Crystal, Symmetry, Theory, Result
LaPd2Ga3, #191, DFT-r2SCAN, principal component of the electric field gradient at the lanthanum site 10.4 ×10²¹ V/m²; lanthanum electric field gradient (EFG) asymmetry parameter 0.00; magnitude of CQ(La) 51.7 MHz; highest La NQR frequency 11.1 MHz; principal component of the electric field gradient at the gallium site -6.07 ×10²¹ V/m²; gallium electric field gradient (EFG) asymmetry parameter 0.24
PdPtCuSn, #216, DFT-r2SCAN, free-carrier plasma energy without interband screening 7.62 eV; lowest-energy plasmon 13.10 eV; localized surface plasmon resonance quality factor −ε1/ε2 at 633 nm 0.77; solar-weighted absorptance of an optically thick sample 30 %; visible transmittance T_vis at a film thickness of 10 nm 48 %; mean interband ε″ (800–2500 nm) 8.9
La3Ga2Si4, #12, DFT-r2SCAN, volume-specific absorption cross-section σ_abs/V of a small sphere in H₂O (400–700 nm) 17 μm²/μm³; volume-specific absorption cross-section σ_abs/V of a small sphere in H₂O (700–1350 nm) 5.8 μm²/μm³
Tl2Ge2S5, #15, r²SCAN+rVV10, VB1–VB2 splitting 0.06 eV
Gd3Si2S8Br, C2/c, DFT-r2SCAN, principal component of the electric field gradient at the silicon site -1.03 ×10²¹ V/m²; silicon electric field gradient (EFG) asymmetry parameter 0.02; principal component of the electric field gradient at the bromine site -13.0 ×10²¹ V/m²; bromine electric field gradient (EFG) asymmetry parameter 0.10; magnitude of CQ(Br) 97.0 MHz; highest Br NQR frequency 48.6 MHz
CaZn(TeO3)2, #15, r²SCAN+rVV10, stiffness coefficient c46 3.1 GPa
Rb3CeSc2Te6, #12, r²SCAN+rVV10, heat of formation -1.52 eV per atom
Pd9InSn2, #123, DFT-r2SCAN, modulus of rigidity (G) 47.7 GPa; tensile modulus 131 GPa; negative ratio of transverse to axial strain 0.37; D_calc 11.3 g/cc; bulk modulus under hydrostatic loading 164 GPa; elastic anisotropy (universal index) 1.4
CeBr4, C2/m, r²SCAN+rVV10, hull distance 20 meV/atom; cohesive energy of the solid 3.79 eV per atom; D_calc 4.52 g/cc
Mg2HfZr4, #65, DFT-r2SCAN, density of states at the Fermi level with spin-orbit coupling 1.00 per eV per atom; atomisation energy per atom including spin-orbit effects 4.47 eV per atom
Na2EuZnSb2, Pmc21, DFT-HSE06, calculated direct band gap 0.26 eV
BaNbAs, #129, r²SCAN+rVV10, magnitude of CQ(Nb) 30.6 MHz; highest Nb NQR frequency 5.09 MHz; principal component of the electric field gradient at the arsenic site -1.68 ×10²¹ V/m²; arsenic electric field gradient (EFG) asymmetry parameter 0.00; magnitude of CQ(As) 12.6 MHz; highest As NQR frequency 6.31 MHz